Simulation summary

Formula  Symmetry  Functional  Average volume per atom [A^3/atom]
Tl2TeI2Br4  I4/m  HSEsol  35